Calculated properties

HSE06 gives C_i near the SiO2/4H-SiC(1-100) interface (3.9 Å into the 4H-SiC from interface 1, bonded to 1 C + 2 Si at charge +2, bonded to 1 C + 3 Si at charge -2) (remark: one site in one model; this method missed its lab check) an isotropic C-13 hyperfine coupling of the atom with the most spin (charge state -1) of 70.7 MHz.